{"formula": "forsterite (magnesium orthosilicate)", "sg": "Pnma", "case": "temperature: 300", "lab value": "thermal conductivity 5.12 W/(m K) (forsterite)", "xc": "DFT (r2SCAN)", "c-axis lattice thermal conductivity at room temperature from the Boltzmann transport equation with r2SCAN [W m⁻¹ K⁻¹]": 13.97}
{"formula": "BMnSi (011) surface", "sg": "P21/m", "xc": "DFT (r2SCAN)", "vacuum work function [eV]": 4.9}